Computed values

* calcium hexafluorotitanate (R-3): HSE06 computed band-gap energy 7.16 eV
* In4AuEu (Cmcm): r²SCAN mean Bader charge on europium atoms 1.27 e, mean Bader charge on gold atoms -1.23 e, mean Bader charge on indium atoms -0.01 e
* SrY3Al8 (P3m1): r²SCAN elastic constant C11 154 GPa, elastic constant C12 33.6 GPa, elastic constant C13 45.2 GPa, elastic constant C33 115 GPa, elastic constant C44 59.0 GPa, elastic constant C14 -0.1 GPa
* FePt5Ga2 (Cmmm): r²SCAN logarithmic volume derivative of the magnetic moment 0.37, bulk modulus −V(∂P/∂V) 220 GPa
* PaYLiS4 (Imma): r2SCAN+rVV10 energy above the ground-state hull 68 meV/atom, cohesive energy 5.57 eV/atom, D_calc 4.25 g/cm³, formation energy with SOC -1.982 eV/atom
* Ni3Ir (Pmm2): r²SCAN V/N 11.7 Å3/atom
* W2CoLa2Sr2O12 (R-3m): r2SCAN+U distance between the nearest tungsten and oxygen atoms 1.85 Å, distance between the nearest cobalt and oxygen atoms 2.03 Å, distance between the nearest strontium and oxygen atoms 2.60 Å, distance between the nearest lanthanum and oxygen atoms 2.66 Å
* PbSn2Po3 (Immm): r2SCAN+rVV10 Sn 5p PDOS per atom integrated over occupied states 2.0, centroid of the occupied Sn 5p PDOS (E_F = 0) -3.28 eV, Po 6p PDOS per atom integrated over occupied states 4.2, centroid of the occupied Po 6p PDOS (E_F = 0) -2.67 eV